Computed values

Task: estimate the PW6B95-D3(BJ)//ωB97X-D3(BJ) result for Ta(CH3O)4(OH) + H2O → Ta(CH3O)3(OH)2 + CH3OH (gas-phase protonolysis) (remark: the same calculation in ωB97M-V missed its lab check on activation energies; the saddle lies below the separated products).
Answer: H(TS) − H(separated reactants) at 298 K on the singlet (S = 0) surface -10.0 kJ/mol